First-principles data

When the (110) facet of Al4CaY (F-43m) (slab: large) is calculated with BEEF-vdW, on RPBE's structures, the adsorption energy of Cl by BEEF-vdW is -2.51 eV.
When the (112) facet of GaHf2Sb3 (P-4m2) is calculated with r2SCAN, the surface energy is 1.06 J/m².
When alpha-VIr (Cmmm) is calculated with r2SCAN, the density is 14.85 g/cm³, the energy above competing phases is -47 meV/atom, the cohesive energy is 6.50 eV/atom and the states at Fermi level is 0.38 per eV per atom.
When B2BeCo5Ti2 (P4/mbm) is calculated with r2SCAN, the net moment is 0.00 μB per atom.